At the rev-vdW-DF2 level, a bilayer of GaSe-type GaInSe2 (Se-Ga-In-Se from the bottom) on SnSe2 in AbC AbbA stacking (stacking written from the bottom layer up, anion sites capitalized, lattice mismatch fully accommodated by strain) (remark: not checked against measurements; sensitive to the choice of valence shells) shows an interlayer spacing between the facing atomic planes of 2.997 Å.

According to rev-vdW-DF2, bilayer In2S3 in the α-In2Se3 structure with oppositely polarized layers (octahedral sides inward, AbBcA BaCcB stacking) (-4% in-plane biaxial strain, sites labeled bottom to top, uppercase for anions and lowercase for cations) (remark: not checked against measurements; a layer's own planes slip at some shifts, so it may keep its form only by symmetry) has an interlayer spacing between the facing atomic planes of 2.966 Å, an electrostatic potential step (vacuum above minus below) of 12.6 mV, an interlayer shear mode of rigid layers of 13.8 cm-1, an interlayer breathing mode of rigid layers of 25.3 cm-1 and a mean electrostatic potential at the upper layer's atoms minus the lower's of 12.5 mV.